According to scalar-relativistic Hartree-Fock, a single gas-phase pair of neutral O and Pd atoms (lowest state identified, atoms colliding head-on, vs. initial relative kinetic energy) (remark: not checked against measurements) has a distance of closest approach (at 3000 eV) of 0.2931 Å.